compound, symmetry, case, method, remark, orientationally averaged effective hole mass (harmonic average) [mₑ]
monoclinic Al1 Cr1 Se3, "P21/m, monoclinic", "free-standing 2D crystal, 1L nanosheet", LDA, doubtful, 1.012